DFT results

Formula & Space group & System & Functional & Work of adhesion to the (001) face of TiN calculated with the r²SCAN meta-GGA [J m⁻²] & Wetting ratio on TiN(001) (r2SCAN) \\
\hline
cubic Ho3SnN & No. 221 & partner: TiN(001) & r²SCAN & 1.88 & 0.94 \\